Simulation summary

Within DFT-r2SCAN, Sc4SeS2 in R-3m is found to have an rms atomic displacement of scandium per Cartesian direction at 298 K of 0.087 Å, an rms atomic displacement of selenium per Cartesian direction at 298 K of 0.077 Å and an rms atomic displacement of sulfur per Cartesian direction at 298 K of 0.080 Å. Within r2SCAN+U, MgNiF5 in P21/c is found to have an rms atomic displacement of magnesium per Cartesian direction at 298 K of 0.087 Å, an rms atomic displacement of nickel per Cartesian direction at 298 K of 0.070 Å and an rms atomic displacement of fluorine per Cartesian direction at 298 K of 0.106 Å. Within DFT-r2SCAN, Cs4Zn3F10 in Cmce is found to have an rms atomic displacement of cesium per Cartesian direction at 298 K of 0.135 Å, an rms atomic displacement of zinc per Cartesian direction at 298 K of 0.106 Å and an rms atomic displacement of fluorine per Cartesian direction at 298 K of 0.140 Å. Within DFT-r2SCAN, Pd3B in Pnma is found to have an rms atomic displacement of palladium per Cartesian direction at 298 K of 0.076 Å and an rms atomic displacement of boron per Cartesian direction at 298 K of 0.095 Å.